Calculated properties

According to revPBE+D3, GaAlO3 (R3c) has a volume of 9 Å³ per atom.